First-principles data

| Formula | Case | Method | Remark | Segregation energy from the ninth atomic layer to the top atomic layer (negative if favourable) [eV] | Segregation energy from the ninth atomic layer to the third atomic layer (between the dimer rows) (negative if favourable) [eV] | Segregation energy from the ninth atomic layer to the fourth atomic layer (between the dimer rows) (negative if favourable) [eV] | Segregation energy from the ninth atomic layer to the sixth atomic layer (negative if favourable) [eV] |
|---|---|---|---|---|---|---|---|
| clean Ge(001)-2×1 at an in-plane strain of −3.0% | neutral Pb atom on Ge's site, lateral cell area of 1.20 nm² | r2SCAN+rVV10 | this method missed its lab check | -1.40 | -0.34 | -0.20 | -0.06 |